- Au8 Hf2 Zn1(010) surface (#71), film 9.8 angstroms in thickness: r2SCAN+SOC electronic density of states near the Fermi level (within about 0.2 eV) 0.400 states/eV per atom
- Nb2 Pd1 Si2(100) surface (#127), film 19.1 angstroms in thickness: WC electronic density of states near the Fermi level (within about 0.2 eV) 0.703 states/eV per atom
- YNiCu, (110) film, about 9 Å thick (on the ordered crystal's own axes), with Ag for the outermost Cu: DFT (r2SCAN) electronic density of states near the Fermi level (within about 0.2 eV) 0.591 states/eV per atom
- silver ferrite(001) surface (#15), film 7.4 angstroms in thickness: DFT (r2SCAN) electronic density of states near the Fermi level (within about 0.2 eV) 0.491 states/eV per atom, near-E$_{F}$ spin polarization -24.86 %, maximum local spin moment 3.933 μ_B
- Cu2 Mg4 Ni1(0001) surface (#166), film 14.0 angstroms in thickness: DFT (r2SCAN) electronic density of states near the Fermi level (within about 0.2 eV) 0.460 states/eV per atom
- Ir6 Ta7(10$\bar{1}$1) surface (#166), film 4.5 angstroms in thickness: r2SCAN+SOC electronic density of states near the Fermi level (within about 0.2 eV) 1.093 states/eV per atom
- Cu1 Ir2 Nb1, film, in (100) orientation,, film thickness ca. 8 Å, Miller indices {110} referred to the underlying tetragonal lattice: HSEsol+SOC electronic density of states near the Fermi level (within about 0.2 eV) 0.480 states/eV per atom
- Mo1 V1(110) surface (#221), film 6.4 angstroms in thickness: vdW-DF3-opt2 electronic density of states near the Fermi level (within about 0.2 eV) 1.294 states/eV per atom
- Co1 Ga1 Hf1 Rh1 (#216): DFT (r2SCAN) electronic density of states near the Fermi level (within about 0.2 eV) 0.278 states/eV per atom, average Fermi velocity 5.023 10⁵ m/s, near-E$_{F}$ spin polarization 91.52 %, maximum local spin moment 1.164 μ_B
- nickel disulfide, film, in (100) orientation,, approximately 9 Å thick: HISS electronic density of states near the Fermi level (within about 0.2 eV) 0.432 states/eV per atom
- Cu6 La2 Sr1, film, in (10$\bar{1}$0) orientation,, thickness ≈ 13 Å, indexed as {11-20} in the underlying hexagonal cell, Ni substituted for the outermost Cu: DFT (PBEsol) electronic density of states near the Fermi level (within about 0.2 eV) 0.460 states/eV per atom
- BaGdO2 (R-3m), (11-20) surface, 3.5 Å film: DFT (PBEsol) electronic density of states near the Fermi level (within about 0.2 eV) 0.589 states/eV per atom, near-E$_{F}$ spin polarization 15.45 %, maximum local spin moment 6.794 μ_B